[hybrid DFT (HSE06)] anatase TiO2, vanadium-on-Ti substitution, charge 0, spin 1/2, about Cs symmetry, nucleus: Ti with 6 O at 1.90 to 1.99 Å, 3.01 Å from the atom with the most spin, mean of 2 alike (remark: not checked against measurements): quadrupole coupling constant eQV_zz/h for titanium-47 = 4.08 MHz, asymmetry of the EFG tensor = 0.21
[r2SCAN+rVV10] a-SiO2 with a surface fluorine concentration of 4.1 at./nm², etch step (*O)2SiF2 + H(g) → (*O)SiF2• + *OH (H• breaking the Si-O back bond, from the O side), initial bond lengths of one Si at the site: Si–F 1.56, 1.58 Å and Si–O 1.60, 1.61 Å, 1.61 Å bond cleaved, 1.45 nm² cell (remark: one patch of a glass that a learned potential made; one site of one small amorphous model; other bonds change too; the surface is metastable, as it has a lower form): ΔE_ZPE for forming the product from the separated reactants = 0.26 eV
[optB88-vdW on rev-vdW-DF2 geometries] bare NiAl(110), ordered monolayer of the carboxylic acid C7HF5O2 (R-COOH → RCOO* + ½ H2, R = pentafluorophenyl), 2.89 molecules per nm², 1 per cell (remark: not checked against measurements): reaction energy per molecule relative to the uncoated surface and gas-phase molecules (negative = favorable) = -2.12 eV
[DFT (PBEsol)] Ni substituting for Ir at the Σ3 (111)[1-10] symmetric tilt grain boundary in IrAl with the CsCl structure, 0.62 nm² per solute atom (remark: not checked against measurements; the fracture surfaces are metastable): ΔW_sep per solute atom (Rice-Wang), solute at the most stable site of either fracture surface, negative for embrittlement = -0.82 eV
[PBEsol (partly with r2SCAN force constants) + T-matrix and Boltzmann transport] α-Ga2O3 [R-3c], P on O's site, charge +5, P relaxed off the site, like an interstitial beside a vacancy, no free-carrier scattering, averaged over directions (remark: the same calculation in r2SCAN missed its lab check on dopants that give free carriers; the defect's scattering is probably a little low): defect density required to reduce the lattice thermal conductivity by 10% at 300 K = 1.2e+19 cm^-3, defect density required to reduce the lattice thermal conductivity by 50% at 300 K = 1.9e+20 cm^-3
[LAK on r2SCAN geometries] amorphous ternary oxide containing indium and gallium in a mole ratio of 2 to 1, In atom (bonded to 6 O; 3.89 Å from the defect) at an O vacancy (charge 0; the missing O was bonded to 2 In and 1 Ga; nearest metals Ga at 1.5 Å, In at 1.9 Å, In at 2.4 Å, In at 3.2 Å and Ga at 3.3 Å) (remark: such values missed their lab check, which had only other elements; a learned potential made the glass): ¹¹⁵In quadrupole coupling C_Q (eQV_zz/h) = -349 MHz
[LAK on r2SCAN geometries] amorphous ternary oxide containing indium and gallium in a mole ratio of 1 to 5, O atom (bonded to 1 In and 2 Ga; 2.84 Å from the defect) at an O vacancy holding two H (charge 0; as two H on metals; the missing O was bonded to 1 In and 2 Ga; nearest metals Ga at 2.0 Å, In at 2.0 Å, Ga at 2.4 Å, Ga at 3.0 Å and Ga at 3.2 Å) (remark: such values missed their lab check; a learned potential made the glass; the sign means little, as η is near 1): C_Q (e²qQ/h) of ¹⁷O = 3.79 MHz
[r2SCAN-D4/SMD//B3LYP-D4 with 12 explicit outer waters] the aqueous equilibrium [CuBr(H2O)3] + Br⁻ ⇌ [CuBr2]⁻ + 3 H2O (remark: the same calculation in ωB97M-V/SMD missed its lab check; the method's mean absolute error on like measurements is 2.9 log units): base-10 logarithm of the binding constant K at 25 °C = 2.9